DFT results

| compound | symmetry | case | method | remark | net moment [μB per atom] |
|---|---|---|---|---|---|
| Cr5NiS8 | P2/m | - | DFT-PBEsol | - | 0.96 |
| CoPd5 | R32 | -2% biaxial strain in the (0001) plane | TASK | - | 0.66 |
| TiCo4Ge3 | I4/mmm | - | optB86b-vdW+SOC | - | 0.32 |
| Ruddlesden–Popper Sr3V2O7 | - | at 4.5 GPa | WC | - | 0.02 |
| Eu2Co3RuSi4 | C222 | +3% uniaxial strain along [010], other dimensions held | DFT-PBEsol | - | 1.36 |
| WCo4Rh4 | Cm | +2% biaxial strain in the (100) plane, other dimensions held | HSE12 | doubtful: the run may have ended in a false, metastable or unconverged electronic or spin state | 1.07 |
| BaCaMn4Bi4 | Pm | - | DFT-r2SCAN | not the ground state | 1.70 |
| RuCo2NiGe2 | P3m1 | on the lattice of RuCo2NiSi2 | DFT (LDA) | - | 0.08 |